Calculated properties

| Compound | Case | Functional | Remark | Interlayer spacing between cation layers 7 and 8 (numbered from the positively polarized surface) [Å] |
|---|---|---|---|---|
| vacuum-separated Hf$_{0.5}$Zr$_{0.5}$O$_2$ (101) slab containing 8 cation planes and constructed from the non-centrosymmetric orthorhombic structure (space group Pca2_1) | polar axis [001], Hf planes alternating with Zr planes, adsorbed F⁻ (positive face) and H⁺ (negative face), each at a coverage of 1 per 37 Å² | r2SCAN+rVV10 | not checked against measurements | 1.631 |